First-principles data

r²SCANh run on Hf2AlN MAX phase in P63/mmc finished: theoretical band-gap energy = 0.0 eV
HSE06 with spin-orbit coupling run on InSbSe in Pm finished: theoretical band-gap energy = 1.3 eV
BEEF-vdW, on RPBE's structures run on HfTaBe4(0001) in P6/mmm finished: energy of adsorption Ead of hydrogen at the BEEF-vdW level = -1.13 eV
DFT (r2SCAN) run on Nb5S8 in P63/mmc finished: highest magnetic moment on any atom = 0.95 μ_B, saturation magnetization = 0.07 T, magnitude of the spin polarisation P at the Fermi energy = 39 %, ferromagnetic stabilization energy relative to the lowest competing magnetic order = 9 meV per magnetic atom